Simulation summary

formula	system	theory	remark	log10 of the prefactor of the reaction from the adsorbed state in s⁻¹ at 250 °C	log k (base 10, k in s⁻¹) for the surface reaction from the adsorbed state at 250 °C
amorphous Si3N4 with 4.3 NH2 and 4.3 NH per nm²	reaction hexyne → C6H10* (in which the surface's Si-N bond parts; hexyne = 3-hexyne), 1.16 nm² cell, gas at 10 Pa	transition-state theory on r2SCAN+rVV10	this method missed its lab check on sticking probabilities; its edge-sharing tetrahedra may be unusually reactive; one patch of a glass that a learned potential made; the adsorbed and transition states count from slightly different forms of the surface; the reference surface relaxed to a lower form; the slab has a lower form; the surface rearranged as it relaxed; with estimated vibrations	11.5	-7.6
bare tungsten(110)	reaction Hf(NMe2)4 → Hf(NMe2)3* + NMe2* (Hf(NMe2)4 = tetrakis(dimethylamido)hafnium) at a full inhibitor layer of hexamethyldisilazane (bound by SiMe3(NHSiMe3) → Si2C6H18N* + ½ H2; 2.0 per nm²), lateral cell area 1.48 nm², under 10 Pa of gas	transition-state theory on r2SCAN+rVV10	not checked against measurements; from a constrained structure, not a true saddle; the inhibitors move aside, over an unknown barrier; with estimated vibrations	8.2	-25.3
bare ruthenium(0001)	reaction [C6H5N]H* + Ti(NMe2)4 → [C6H5N]Ti(NMe2)3* + HNMe2 (Ti(NMe2)4 = tetrakis(dimethylamido)titanium) at a full inhibitor layer of aniline (bound by aniline → C6H6N* + ½ H2; 1.9 per nm²), lateral cell area 1.57 nm², under 10 Pa of gas	transition-state theory on r2SCAN+rVV10	not checked against measurements; with estimated vibrations	8.1	3.6
(101) surface of α-cristobalite SiO₂ with an areal chlorine density of 4.9 nm⁻²	reaction SiMe3(NMe2) → SiMe3* + NMe2* (opening one of the surface's Si-O bonds; SiMe3(NMe2) = (dimethylamino)trimethylsilane), lateral cell area 1.63 nm², under 10 Pa of gas	transition-state theory on r2SCAN+rVV10	this method missed its lab check on sticking probabilities; with estimated vibrations	9.2	-17.8